DFT results

[r2SCAN meta-GGA] Cs5CuSb2 [R-3m] (remark: without LO-TO splitting): highest-frequency Γ mode without LO–TO splitting = 234 cm-1
[SevenNet-0 (machine-learned potential)] In2MgGeN4 [Pm]: Hill-averaged shear modulus GH = 55.86 GPa, Young's modulus (Voigt–Reuss–Hill average) = 145.7 GPa, Poisson's ratio (Voigt–Reuss–Hill average) = 0.304, longitudinal acoustic velocity (polycrystalline average) = 5.965 km s⁻¹, polycrystalline transverse sound velocity = 3.165 km s⁻¹, ΘD (elastic) = 434.5 K
[r2SCAN meta-GGA] Cd4SnSe5 [I-4]: frequency of the lowest Γ-point optical mode (negative values denote imaginary frequencies) = 36.95 cm-1, average high-frequency dielectric constant = 7.072, mean long-wavelength refractive index = 2.659
[GLLB-SC] SrO2 [Immm]: calculated band gap = 4.88 eV
[r2SCAN meta-GGA] Zn3Cd2O5 [Cm]: calculated minimum direct energy gap = 0.493 eV [measured: Cd0.4Zn0.6O (alloy, wurtzite, P63mc): optical gap = 2.95 eV (direct, electrodeposited polycrystalline film, optical transmission)]
[DFT (PBEsol)] Al5N2P3 [Imm2]: V/N = 15.7 Å^3/atom
[PET-OMat-S (machine-learned potential)] VK2I3F [Immm] (remark: without LO-TO splitting): highest-frequency Γ mode without LO–TO splitting = 350 cm-1
[r2SCAN meta-GGA] Mo3Nb2Zr [P4/mmm]: phonon-limited in-plane resistivity ρab at room temperature = 11.24 micro-ohm cm, ρc (phonon-limited, 300 K) = 17.05 micro-ohm cm, electron-phonon coupling strength λ = 0.625, electron mean free path (EMFP) at room temperature = 5.885 nm
[HSE06 hybrid DFT] 2H-CuScO2, [0001], [11-20] shear strain component = +1.12%: calculated band gap = 3.69 eV [measured: unstrained CuScO2 (phase not stated): band gap = 3.5 eV]
[HSE06 hybrid DFT] Ag4Y3LaTe8 [P1]: V/N = 30.8 Å^3/atom
[r2SCAN meta-GGA] MoTi3Si2 [P4/mmm]: ρλ figure of merit for c-axis transport = 17.27 10⁻¹⁶ Ω m²
[MACE-MPA-0 (machine-learned potential)] PtLaMg [P4/nmm]: elastic stiffness coefficient c44 = 30.01 GPa, Poisson's ratio (Voigt–Reuss–Hill average) = 0.349, longitudinal acoustic velocity (polycrystalline average) = 3.204 km s⁻¹, polycrystalline transverse sound velocity = 1.542 km s⁻¹, ΘD (elastic) = 179.8 K
[DFT (PBEsol)] Rh2HfSc2 [P-3m1]: V/N = 19.2 Å^3/atom
[HSE06 hybrid DFT] ZnCdGeS4 [I-4]: V/N = 22.7 Å^3/atom
[TM] BaCuZnAl [R3m]: DOS within ~0.2 eV of EF = 0.590 states/eV per atom, ⟨vF⟩ = 4.524 10⁵ m/s
[HISS] PtRuCuAl [P42/mmc]: calculated band gap = 0.00 eV